{"compound": "a free-standing (112) film of 8 cation layers cut from tetragonal (P42/nmc) Hf0.5Zr0.5O2", "system": "indexed on a 3.6 × 3.6 × 5.2 Å cell, Hf and Zr in alternate planes, with 3 × (O added as a peroxide) on each face per 37 Å² cell", "method": "r2SCAN+rVV10", "remark": "not checked against measurements; it may have no barrier to the lower form; only metastable", "eff. coordination no., cation layer 7 from the higher-vacuum-level side": 6.5, "eff. coordination no., cation layer 8 from the higher-vacuum-level side": 6.9}